DFT results

formula, symmetry, method, lowest photon energy with direct absorption coefficient α_dir ≥ 1 μm⁻¹ [eV], calculated excess of the optical onset over the energy gap [eV], lowest photon energy with direct absorption coefficient α_dir ≥ 10 μm⁻¹ [eV], direct-transition absorption coefficient α(589 nm) [per μm], ideal solar conversion efficiency of a 0.5 micron thick PV cell without phonon-assisted absorption [%]
In2GaF5, P4/mmm, r2SCAN shifted to the HSE06 gap, 4.00, 0.24, 4.33, 0.00, 0.0